DFT results

[r2SCAN meta-GGA] ScTiCo4Al2 (space group P4/mmm): net moment = 0.00 μB per atom
[r2SCAN+rVV10] monoclinic C₁₀H₁₂IN₅O₃ (space group P2₁, monoclinic): volume = 9.4 Å³ per atom